Calculated properties

r2SCAN meta-GGA run on surface obtained by adding 4.3 Cl atoms per nm² to the bare (110) face of NiAl, recoil ejection of Al from the surface, kick along the outward normal to the Al atom, which has 6 Al-Ni, 4 Al-Al and 1 Al-Cl bonds to the surface and lies 1.92 Å below the highest atom, 0.92 nm² cell at 0 K finished: mean length of its Al–Ni bonds with the surface prior to the kick = 2.50 angstrom, mean length of the Al-Al bonds anchoring it to the surface, before the kick = 2.88 angstrom, Al–Cl internuclear separation for the bond holding it to the surface before the recoil is applied = 2.47 angstrom, q(Al) of the kicked atom (Bader partitioning, before recoil) = 1.72 e, pre-recoil average Bader net charge of the aluminum atoms bonded to it = 1.79 e, pre-recoil average Bader net charge of the chlorine atoms bonded to it = -0.76 e